Calculated properties

* hexagonal NbWMo₂Se₈ (space group P-6m2), -1.5% [1-100] uniaxial strain: r2SCAN+rVV10 calculated band gap 0.00 eV
* MoSeTe, sheet, -0.75% uniaxial strain in its plane, at right angles to a shortest lattice vector: rSCAN hole mass (harmonic mean over directions) 0.767 m_e, energy relative to the unstrained cell 0.674 meV/atom, uniaxial stress, positive in tension -0.733 N/m
* cubic TiCoAl₂ (space group Fm-3m): MACE-MPA-0 (machine-learned potential) volume 13.7 Å³/atom
* tetragonal In₂AlAs₃ (space group I-4m2), lattice fixed to that of In₂AlP₃: HSE06 calculated smallest direct gap 1.651 eV
* tetragonal Sr₂HfZrO₆ (space group I4/m): PBEsol static dielectric constant 40.7
* rhombohedral GaAl₄As₅ (space group R3m), biaxially strained by -0.5% in the (11-20) plane: PBEsol volume 22.7 Å³/atom
* In3GaN3As (space group Amm2): PBE volume 18.0 Å³/atom
* tetragonal CsCr₂P₂ (space group I4/mmm): PBEsol density of states within about 0.2 eV of the Fermi level 0.585 states/eV per atom, spin polarisation near the Fermi level 25.56 %, shear modulus (Hill average) 25.11 GPa, Young's modulus (Hill average) 62.30 GPa, elastic constant C11 77.87 GPa, elastic constant C12 28.02 GPa
* tetragonal AlCu (space group P4/mmm): vdW-DF-cx calculated band gap 0.00 eV; vs experiment: AlCu (body-centered orthorhombic): band gap = 0 eV (metallic, no gap)
* trigonal ZrWMo₂N₄ (space group P-3m1): PET-OMat-S (machine-learned potential) volume 10.6 Å³/atom
* monoclinic TiNb₂TaO₈ (space group Pm), biaxially strained by +2.4% in the (010) plane: SevenNet-0 (machine-learned potential) energy relative to the unstrained cell 12.24 meV/atom, mean in-plane stress, positive in tension 6.687 GPa
* monoclinic ZrTiCl₈ (space group P2), biaxially strained by +1.5% in the (001) plane: PBE+D3(BJ) volume 26.8 Å³/atom
* orthorhombic TaMo₃S₈ (space group Imm2), +1% [010] uniaxial strain: PBE+D3(BJ) calculated band gap 0.00 eV
* RhCoAl4 (space group P4/mmm): PBEsol density of states within about 0.2 eV of the Fermi level 0.435 states/eV per atom
* Li2PbTiO4 (space group I-4m2), at 6 GPa: GLLB-SC calculated smallest direct gap 2.355 eV
* rhombohedral Si₇C₄Ge₃ (space group R3m), biaxially strained by -0.75% in the (0001) plane: r2SCAN density of states within about 0.4 eV of the Fermi level 0.215 states/eV per atom